{"formula": "Ba2Y2O5", "sg": "P21/c", "xc": "GGA-PBEsol", "extinction coefficient at 589 nm": 0.000}
{"formula": "trigonal AgIr2Mg6", "sg": "P-3m1, trigonal", "xc": "GGA-PBEsol", "density of states within about 0.2 eV of the Fermi level [states/eV per atom]": 0.424}
{"formula": "monoclinic PbCuYS3", "sg": "P21/m, monoclinic", "xc": "DD-PBE0+SOC", "calculated band gap [eV]": 2.0}
{"formula": "MgZnIn4Se8", "sg": "R3m", "xc": "r²SCAN", "formation energy [eV/atom]": -0.8}